First-principles data

## GaAl3O6 (R-3)
r2SCAN results
pressure coefficient dω/dp of the highest optical phonon: 3.9 cm-1/GPa
Gruneisen parameter of the highest phonon mode: 1.18
minimum phonon Gruneisen parameter with a low-frequency cutoff of 50 cm-1: 0.85
elastic bulk modulus: 251 GPa

## BaO (barium monoxide) (P63/mmc), electrons
r2SCAN with spin–orbit coupling results
S (300 K, doping 1e+18 cm⁻³): -386 μV K⁻¹
S (300 K, doping 1e+19 cm⁻³): -197 μV K⁻¹
S (300 K, doping 1e+20 cm⁻³): -73 μV K⁻¹
S (300 K, doping 1e+21 cm⁻³): -35 μV K⁻¹

## Na3RhCl6 (sodium hexachlororhodate) (P-31c), electrons
HSE06 with spin–orbit coupling results
S (900 K, doping 1e+18 cm⁻³): -788 μV K⁻¹
S (900 K, doping 1e+19 cm⁻³): -589 μV K⁻¹
S (900 K, doping 1e+20 cm⁻³): -391 μV K⁻¹
S (900 K, doping 1e+21 cm⁻³): -191 μV K⁻¹

## perovskite SmVO3
r2SCAN+U results
phonon free energy at 50 K: 63 meV atom⁻¹
phonon free energy at 100 K: 62 meV atom⁻¹
phonon free energy at 200 K: 53 meV atom⁻¹
phonon free energy at 298 K: 37 meV atom⁻¹
phonon free energy at 600 K: -50 meV atom⁻¹
phonon free energy at 1000 K: -221 meV atom⁻¹

## AuAsTeO6 (P-31c)
r2SCAN with spin–orbit coupling results
remark: The undoped crystal's own electrons and holes change the coefficient by 10 μV/K or more up to 10²¹ per cm³ at 300 K, up to 10²¹ at 600 K and up to 10²¹ at 900 K, and the second set's often at heavier doping and lower temperature too. Those values, of which some even have their sign reversed, hang on the overlap, and on giving electrons and holes the same relaxation time. r2SCAN can close a real gap
intrinsic thermopower at room temperature: 19 μV K⁻¹
intrinsic thermopower at 600 K: 8 μV K⁻¹
intrinsic thermopower at 900 K: -5 μV K⁻¹

## Ba3Tm4O9 (R32)
r2SCAN results
remark: without LO-TO splitting
maximum zone-center phonon frequency (no LO-TO splitting): 693 1/cm

## LuCuS2 (Pnma)
r2SCAN results
isochoric specific heat capacity (298 K): 0.306 J g⁻¹ K⁻¹

## Y2Mg2Ru (I4/mmm)
r2SCAN results
EPC constant λ: 0.22
partial λ of the lowest three phonon branches relative to λ_tot: 28 %
superconducting critical temperature T_c: 0.00 K
anisotropic superconducting transition temperature: 0.00 K
γ (with electron-phonon mass enhancement): 6.6 mJ/(K² mol of formula units)
Fermi-level density of states g(E_F) summed over spin: 0.46 per eV per atom